formula & system & theory & remark & result \\
\hline
In-Ga-Zn oxide (amorphous, 1:3:6 metal atomic ratio) & Zn atom (bonded to 4 O; 2.72 Å from the defect) at an O vacancy (charge 0; the missing O was bonded to 1 Ga and 3 Zn; nearest metals Ga at 1.6 Å, Zn at 1.7 Å, Zn at 1.8 Å, Zn at 2.7 Å and Zn at 3.0 Å) & HSE06 on r²SCAN geometries & such values missed their lab check; a learned potential made the glass & ⁶⁷Zn quadrupole coupling C_Q (eQV_zz/h) 27.6 MHz \\
In-Ga-Zn oxide (amorphous, 5:1:3 metal atomic ratio) & Zn atom (bonded to 4 O; 4.00 Å from the defect) at an O vacancy holding one H (charge +1; as H on metal; the missing O was bonded to 3 In and 1 Zn; nearest metals Zn at 1.9 Å, In at 2.1 Å, In at 2.2 Å, In at 2.8 Å and Zn at 3.0 Å) & r2SCAN & such values missed their lab check; a learned potential made the glass & ⁶⁷Zn quadrupole coupling C_Q (eQV_zz/h) 32.6 MHz; asymmetry parameter of the nuclear quadrupole interaction 0.20 \\
In-Ga-Zn oxide (amorphous, 1:2:1 metal atomic ratio) & Zn atom (bonded to 4 O; 3.50 Å from the defect) at interstitial H (charge -1; as H on metal; nearest metals Ga at 1.7 Å, In at 2.1 Å, Zn at 3.5 Å, Ga at 3.6 Å and Ga at 3.8 Å) & LAK on r²SCAN geometries & such values missed their lab check; a learned potential made the glass; usually not the lowest form at this charge; includes a lasting rearrangement of the glass & ⁶⁷Zn quadrupole coupling C_Q (eQV_zz/h) 23.6 MHz \\
amorphous In-Zn mixed oxide with a molar In-to-Zn ratio of 1:2 & Zn atom (bonded to 4 O at 1.89 to 2.08 Å), sample 7, generated by quenching, no defect introduced & HSE06 on r²SCAN geometries & such values missed their lab check; a learned potential made the glass & ⁶⁷Zn quadrupole coupling C_Q (eQV_zz/h) -27.4 MHz \\
In-Ga-Zn oxide (amorphous, 1:3:2 metal atomic ratio) & Zn atom (bonded to 4 O; 3.74 Å from the defect) at interstitial H (charge -1; as a hydroxyl; nearest metals Ga at 2.3 Å, Zn at 2.4 Å, Zn at 2.7 Å, In at 2.8 Å and Ga at 2.8 Å) & LAK on r²SCAN geometries & such values missed their lab check; a learned potential made the glass; metals trap two of the electrons, and in HSE06 such forms are almost never as stable as charge +1; includes a lasting rearrangement of the glass; the sign means little, as η is near 1 & ⁶⁷Zn quadrupole coupling C_Q (eQV_zz/h) 19.8 MHz \\
amorphous In-Zn oxide (In:Zn = 1:5) & Zn atom (bonded to 3 O; to 4 O without the defect; 3.11 Å from the defect) at an O vacancy holding one H (charge +1; as H on metal; the missing O was bonded to 4 Zn; nearest metals Zn at 1.9 Å, Zn at 2.0 Å, Zn at 2.1 Å, Zn at 2.1 Å and Zn at 3.5 Å) & HSE06 on r²SCAN geometries & such values missed their lab check; a learned potential made the glass & ⁶⁷Zn quadrupole coupling C_Q (eQV_zz/h) 57.6 MHz \\
amorphous Ga-Zn mixed oxide with a molar Ga-to-Zn ratio of 1:5 & Zn atom (bonded to 4 O at 1.89 to 2.11 Å), sample 6, generated by quenching, no defect introduced & HSE06 on r²SCAN geometries & such values missed their lab check; a learned potential made the glass & ⁶⁷Zn quadrupole coupling C_Q (eQV_zz/h) 42.3 MHz \\
amorphous Ga-Zn mixed oxide with a molar Ga-to-Zn ratio of 5:1 & Zn atom (bonded to 5 O; 2.60 Å from the defect) at interstitial H (charge -1; as a hydroxyl; nearest metals Ga at 2.4 Å, Ga at 2.5 Å, Ga at 2.5 Å, Ga at 2.6 Å and Zn at 2.6 Å) & HSE06 on r²SCAN geometries & such values missed their lab check; a learned potential made the glass; metals trap two of the electrons; includes a lasting rearrangement of the glass & ⁶⁷Zn quadrupole coupling C_Q (eQV_zz/h) 18.7 MHz \\
amorphous Ga-Zn mixed oxide with a molar Ga-to-Zn ratio of 1:1 & Zn atom (bonded to 4 O; 2.95 Å from the defect) at an O vacancy (charge +2; the missing O was bonded to 3 Ga; nearest metals Ga at 1.8 Å, Ga at 2.2 Å, Ga at 2.5 Å, Zn at 2.9 Å and Zn at 3.8 Å) & r2SCAN & such values missed their lab check; a learned potential made the glass; includes a lasting rearrangement of the glass & ⁶⁷Zn quadrupole coupling C_Q (eQV_zz/h) -23.7 MHz; asymmetry parameter of the nuclear quadrupole interaction 0.55 \\
amorphous Ga-Zn mixed oxide with a molar Ga-to-Zn ratio of 2:1 & Zn atom (bonded to 4 O; 3.38 Å from the defect) at an O vacancy holding one H (charge +1; as H on metal; the missing O was bonded to 3 Ga; nearest metals Ga at 1.7 Å, Ga at 2.1 Å, Ga at 3.0 Å, Ga at 3.0 Å and Zn at 3.1 Å) & r2SCAN & such values missed their lab check; a learned potential made the glass & ⁶⁷Zn quadrupole coupling C_Q (eQV_zz/h) 22.9 MHz; asymmetry parameter of the nuclear quadrupole interaction 0.31 \\
In-Ga-Zn oxide (amorphous, 3:1:2 metal atomic ratio) & Zn atom (bonded to 5 O; 3.77 Å from the defect) at interstitial H (charge +1; as a hydroxyl; nearest metals Zn at 2.5 Å, In at 2.5 Å, In at 2.8 Å, In at 2.9 Å and Ga at 2.9 Å) & r2SCAN & such values missed their lab check; a learned potential made the glass & ⁶⁷Zn quadrupole coupling C_Q (eQV_zz/h) 27.4 MHz; asymmetry parameter of the nuclear quadrupole interaction 0.71 \\
melt-quenched amorphous InGaZnO$_4$ (quench rate 3 K/ps) & Zn atom (bonded to 4 O; 3.03 Å from the defect) at an O vacancy (charge +2; the missing O was bonded to 1 Ga and 2 Zn; nearest metals Zn at 2.2 Å, Ga at 2.7 Å, Zn at 2.8 Å, Zn at 3.0 Å and Ga at 3.5 Å) & LAK on r²SCAN geometries & such values missed their lab check; a learned potential made the glass; includes a lasting rearrangement of the glass & ⁶⁷Zn quadrupole coupling C_Q (eQV_zz/h) 29.3 MHz \\